1. AuInAs2 (P2/m): r²SCAN Au 5d electron count per atom (filled states) 9.5, occupied Au 5d band centre relative to E_F -5.29 eV, In 5s electron count per atom (filled states) 1.5, occupied In 5s band centre relative to E_F -4.69 eV, In 5p electron count per atom (filled states) 1.5, As 4s electron count per atom (filled states) 1.7
2. monoclinic Ce(AsO4)Br (C2/m): r²SCAN Ce 5d electron count per atom (filled states) 1.4, Ce 5d-band center vs. VBM (occupied states) -3.99 eV, Ce 4f electron count per atom (filled states) 0.9, Ce 4f-band center vs. VBM (occupied states) -2.12 eV, As 4s electron count per atom (filled states) 0.5, As 4s-band center vs. VBM (occupied states) -9.15 eV